DFT results

1. InGa6P7 (Imm2): AM05 (remark: doubtful) mean electron mass 0.32 electron masses
2. CdHg2S2Se (C2): GLLB-SC mean electron mass 0.44 electron masses
3. In2AlPTe3 (Cm): DFT (r2SCAN) mean electron mass 0.14 electron masses
4. Ag2HgSnS4 (I-42m): DFT (r2SCAN) mean electron mass 0.07 electron masses
5. In3GaAsSb3 (R3m): HISS (remark: doubtful: the gap is so narrow that the bands may be inverted) mean electron mass 0.03 electron masses
6. K2Pd2PtTe4 (C2/m): r²SCAN+rVV10+SOC mean electron mass 0.42 electron masses
7. LaTaN2S (P4mm): DFT-PBEsol mean electron mass 0.50 electron masses
8. Be2Zn2STe3 (P-4m2): MS0 mean electron mass 0.23 electron masses
9. Al2S2Te (I41md): DFT (LDA) mean electron mass 0.34 electron masses
10. Sr2SeF2 (I4/mmm): DFT (LDA) mean electron mass 0.65 electron masses
11. LiTaSe2 (P-6m2): TASK mean electron mass 0.60 electron masses
12. Y5InN6 (P2/m): DFT-PBEsol mean electron mass 0.22 electron masses